Formula; Symmetry; Functional; Result
Na2TeO3; P21/c, no. 14; r²SCAN; "mass per unit volume 4.26 g cm⁻³; energy relative to competing phases -59 meV/atom; atomisation energy per atom 3.78 eV/atom"
Pd2HgTe; P-6m2, no. 187; r²SCAN+rVV10; "mass per unit volume 10.99 g cm⁻³; energy relative to competing phases 111 meV/atom; atomisation energy per atom 3.25 eV/atom; electronic density of states at the Fermi level N(EF) 0.60 per eV per atom"
Li4WO5; P-1, no. 2; r²SCAN+U; "mass per unit volume 5.46 g cm⁻³; energy relative to competing phases -48 meV/atom"
RbScTe2; R-3m, no. 166; r²SCAN+rVV10; "mass per unit volume 4.76 g cm⁻³; energy relative to competing phases -58 meV/atom; atomisation energy per atom 3.99 eV/atom"
Os2BeB; P-6m2, no. 187; r²SCAN; "mass per unit volume 15.42 g cm⁻³; energy relative to competing phases 128 meV/atom; atomisation energy per atom 6.70 eV/atom; electronic density of states at the Fermi level N(EF) 0.38 per eV per atom"
Ba3BiN; P63/mmc; r²SCAN+rVV10; "mass per unit volume 6.30 g cm⁻³; atomisation energy per atom 3.89 eV/atom"
Th2CH3; P-3m1, no. 164; r²SCAN; "mass per unit volume 10.14 g cm⁻³; energy relative to competing phases -3 meV/atom; atomisation energy per atom 5.02 eV/atom; electronic density of states at the Fermi level N(EF) 0.28 per eV per atom"
TlScSe2; P63/mmc, no. 194; r²SCAN+rVV10; "mass per unit volume 6.53 g cm⁻³; energy relative to competing phases 25 meV/atom; atomisation energy per atom 4.42 eV/atom"
Ta2NbN5; C2/m; r²SCAN; "mass per unit volume 8.65 g cm⁻³; atomisation energy per atom 6.86 eV/atom"
AgTiO2F; Ima2; optB86b-vdW; "mass per unit volume 5.86 g cm⁻³; energy relative to competing phases 32 meV/atom"
CsSmHf2O6; Pmc21, no. 26; r²SCAN; "mass per unit volume 8.70 g cm⁻³; energy relative to competing phases 55 meV/atom"
KCuTe; P63/mmc, no. 194; r²SCAN; "mass per unit volume 4.45 g cm⁻³; energy relative to competing phases -4 meV/atom; atomisation energy per atom 3.04 eV/atom"